First-principles data

| formula | system | functional | remark | ε(+1/0) − E$_{VBM}$, 4H-SiC [eV] |
|---|---|---|---|---|
| phosphorus in place of silicon close to where SiO$_2$ meets the polar surfaces of the 4H polytype of SiC | 2.3 Å into the amorphous SiO2 from interface 2, the C face, (000-1), of 4H-SiC against SiO2, at a site bonded to 1 C + 3 O | HISS | one site in one model; one charge is only metastable; its depth differs with its charge; the same calculation in HSE06 missed its lab check | 4.50 |